ilmenite-type MgGeO3 (R-3), -3% uniaxial strain along [0001], other dimensions held by r2SCAN meta-GGA → lowest optical-branch frequency at the BZ center (negative for an imaginary mode) 213.2 cm-1, mean clamped-ion dielectric constant 3.376, n$_{∞}$ (orientational average) 1.837, birefringence n$_{∥}$ − n$_{⊥}$ relative to the optic axis -0.092; vs measured: unstrained MgGeO3 (phase not stated): refractive index = 1.755 (at 589 nm, middle principal value)
full-Heusler NbNi$_{2}$Ga by N12 → lowest optical-branch frequency at the BZ center (negative for an imaginary mode) 136.6 cm-1
Nb3Ir (Pm-3n), +1% biaxial strain in the (001) plane, other dimensions held by DFT (PBEsol) → lowest optical-branch frequency at the BZ center (negative for an imaginary mode) 106.2 cm-1
tetragonal Y$_{3}$Ru$_{2}$Ni (P4/mmm), +2% biaxial strain in (110), no Poisson relaxation by r2SCAN meta-GGA → lowest optical-branch frequency at the BZ center (negative for an imaginary mode) 59.95 cm-1
rhombohedral In$_{5}$P$_{3}$AsSb (R3m) by PET-MAD-S 1.6 (machine-learned potential) → lowest optical-branch frequency at the BZ center (negative for an imaginary mode) 30.72 cm-1, directionally averaged lattice thermal conductivity κ$_{L}$ at 300 K 11.72 W/m-K, in-plane (⊥ c) lattice thermal conductivity at 300 K 13.68 W/m-K, lattice thermal conductivity κ$_{L}$ along c at 300 K 7.808 W/m-K, lattice thermal conductivity (κ$_{xx}$ + κ$_{yy}$ + κ$_{zz}$)/3 at 300 K with one isotope per element 11.76 W/m-K
cubic Ir$_{2}$CuAl (Fm$\bar{3}$m) by DFT (PBEsol) → lowest optical-branch frequency at the BZ center (negative for an imaginary mode) 135.7 cm-1
TaW2Mo5 (I4/mmm) by PET-OMat-S (machine-learned potential) → lowest optical-branch frequency at the BZ center (negative for an imaginary mode) 118.7 cm-1
tetragonal Y$_{3}$Co$_{2}$Ga (P4/mmm), -1.5% isotropic strain within the (001) plane by r2SCAN meta-GGA → lowest optical-branch frequency at the BZ center (negative for an imaginary mode) 79.34 cm-1
tetragonal Mn$_{3}$Co$_{4}$Ge (I4/mmm), +1.6% biaxial strain in (100), no Poisson relaxation by PET-OMat-S (machine-learned potential) → lowest optical-branch frequency at the BZ center (negative for an imaginary mode) 149.8 cm-1
trigonal NiCo$_{2}$Si$_{2}$ (P3m1) by HSE06 hybrid DFT → lowest optical-branch frequency at the BZ center (negative for an imaginary mode) 113.9 cm-1
triclinic BiSb$_{3}$P$_{4}$Se$_{4}$ (P1), same cell size and shape as BiSb$_{3}$P$_{4}$S$_{4}$ by MACE-MPA-0+D3(BJ) (machine-learned potential) → lowest optical-branch frequency at the BZ center (negative for an imaginary mode) 26.15 cm-1
trigonal CaScLi$_{2}$Ga$_{2}$ (P$\bar{3}$m1) by DFT (PBEsol) → lowest optical-branch frequency at the BZ center (negative for an imaginary mode) 94.83 cm-1
KHBr2 (R-3m), -2.4% uniaxial strain along [1-100] by r2SCAN meta-GGA → lowest optical-branch frequency at the BZ center (negative for an imaginary mode) 54.21 cm-1
pyrite-type PtSb$_{2}$ (Pa$\bar{3}$), -2.25% biaxial strain in (001), no Poisson relaxation by SevenNet-0 (machine-learned potential) → lowest optical-branch frequency at the BZ center (negative for an imaginary mode) 40.24 cm-1
monoclinic MgPbZnSnTe$_{4}$ (P2/m), same cell size and shape as MgPbCdSnTe$_{4}$ by PET-MAD-S 1.6 (machine-learned potential) → lowest optical-branch frequency at the BZ center (negative for an imaginary mode) -53.34 cm-1
InGa3P3As (R3m) by r2SCAN meta-GGA → lowest optical-branch frequency at the BZ center (negative for an imaginary mode) 46.31 cm-1
gamma-MoC (P-6m2), -1% biaxial strain in the (0001) plane by r2SCAN meta-GGA → lowest optical-branch frequency at the BZ center (negative for an imaginary mode) 519.5 cm-1
15R-SiC, +0.8% [11$\bar{2}$0] uniaxial strain by non-SCC DFTB (tight binding) → lowest optical-branch frequency at the BZ center (negative for an imaginary mode) 170.5 cm-1
orthorhombic SnPtSe$_{4}$ (Imma) by PET-MAD-S 1.6 (machine-learned potential) → lowest optical-branch frequency at the BZ center (negative for an imaginary mode) 61.20 cm-1, directionally averaged lattice thermal conductivity κ$_{L}$ at 300 K 7.230 W/m-K, lattice thermal conductivity (κ$_{xx}$ + κ$_{yy}$ + κ$_{zz}$)/3 at 300 K with one isotope per element 7.398 W/m-K
tetragonal Mg$_{2}$SnSiN$_{4}$ (I$\bar{4}$2m) by DFT (PBEsol) → lowest optical-branch frequency at the BZ center (negative for an imaginary mode) 200.7 cm-1, mean clamped-ion dielectric constant 5.438, n$_{∞}$ (orientational average) 2.332, birefringence n$_{∥}$ − n$_{⊥}$ relative to the optic axis -0.191
tetragonal LaIrAl$_{3}$ (I4mm), same cell size and shape as LaIrGa$_{3}$ by HSE06 hybrid DFT → lowest optical-branch frequency at the BZ center (negative for an imaginary mode) 67.93 cm-1
chalcopyrite ZnSnAs2 (I-42d), -2.4% uniaxial strain along [001] by r2SCAN meta-GGA → lowest optical-branch frequency at the BZ center (negative for an imaginary mode) 64.94 cm-1
Sn2SiS3Se3 (P3m1), on the lattice of Sn2GeS3Se3 by rVV10 → lowest optical-branch frequency at the BZ center (negative for an imaginary mode) 20.03 cm-1
tetragonal Al$_{2}$BP$_{2}$As (I$\bar{4}$m2), +1% [100] uniaxial strain by r2SCAN meta-GGA → lowest optical-branch frequency at the BZ center (negative for an imaginary mode) 107.6 cm-1, directionally averaged lattice thermal conductivity κ$_{L}$ at 300 K 28.99 W/m-K, in-plane (⊥ c) lattice thermal conductivity at 300 K 33.72 W/m-K, lattice thermal conductivity (κ$_{xx}$ + κ$_{yy}$ + κ$_{zz}$)/3 at 300 K with one isotope per element 29.13 W/m-K
tetragonal In$_{3}$GaAs$_{4}$ (P$\bar{4}$m2) by PET-OMAD-S (machine-learned potential) → lowest optical-branch frequency at the BZ center (negative for an imaginary mode) 44.41 cm-1
SrTi2Ir3 (P4/mmm) by DFT (PBEsol) → lowest optical-branch frequency at the BZ center (negative for an imaginary mode) 63.67 cm-1
orthorhombic Ag$_{2}$CuSn (Pmmm) by HSE06 hybrid DFT (remark: doubtful: it relaxed to a cell whose proportions differ from the given one's by over 8%) → lowest optical-branch frequency at the BZ center (negative for an imaginary mode) 56.95 cm-1
cubic antiperovskite Ca$_{3}$SnO by DFT (PBEsol) (remark: doubtful) → lowest optical-branch frequency at the BZ center (negative for an imaginary mode) 115.6 cm-1
LiSmS2 (R-3m), +3.38% shear strain between [0001] and [11-20] by SevenNet-0 (machine-learned potential) → lowest optical-branch frequency at the BZ center (negative for an imaginary mode) 66.68 cm-1
cubic V$_{6}$PtMg (Pm$\bar{3}$) by DFT (PBEsol) → lowest optical-branch frequency at the BZ center (negative for an imaginary mode) 130.8 cm-1
orthorhombic GaAlAs$_{2}$ (Pmm2) by DFT (PBEsol) → lowest optical-branch frequency at the BZ center (negative for an imaginary mode) 58.81 cm-1, directionally averaged lattice thermal conductivity κ$_{L}$ at 300 K 28.57 W/m-K, lattice thermal conductivity (κ$_{xx}$ + κ$_{yy}$ + κ$_{zz}$)/3 at 300 K with one isotope per element 28.84 W/m-K; vs measured: Al0.5Ga0.5As (alloy, F-43m): thermal conductivity = 11 W/(m K) (alloy)
tetragonal MoPt (P4/mmm) by DFT (PBEsol) → lowest optical-branch frequency at the BZ center (negative for an imaginary mode) 136.8 cm-1